O2 on a monolayer of Rh on Ir(111), with oxygen at 3/4 ML by HSE06 (our DFT code) → O2 dissociation energy barrier ΔE‡ 1.8 eV, O2 dissociative chemisorption energy -2.00 eV, work function before O2 adsorption 7.09 eV
O2 on Rh(111) precovered with 1/4 ML O by the mean of r2SCAN and BEEF-vdW → O2 dissociation energy barrier ΔE‡ 0.00 eV, O2 dissociative chemisorption energy -2.80 eV, work function before O2 adsorption 5.85 eV
O2 on Os(0001), with oxygen at 3/8 ML, away from the pair by BEEF-vdW (Quantum ESPRESSO, free layers: 2, k points: 12, layers: 4, spin orbit: False) → O2 dissociation energy barrier ΔE‡ 0.00 eV, O2 dissociative chemisorption energy -3.81 eV, work function before O2 adsorption 5.85 eV
O2 on a single ruthenium adlayer on the (111) face of palladium with 1/2 of a monolayer of chemisorbed oxygen by the mean of r2SCAN and BEEF-vdW → O2 dissociation energy barrier ΔE‡ 0.00 eV, O2 dissociative chemisorption energy -4.46 eV, work function before O2 adsorption 5.98 eV
O2 on Ru(0001) precovered with 1/2 ML O by BEEF-vdW (VASP, free layers: 2, k points: 12, layers: 4) → O2 dissociation energy barrier ΔE‡ 0.00 eV, O2 dissociative chemisorption energy -3.30 eV, work function before O2 adsorption 6.19 eV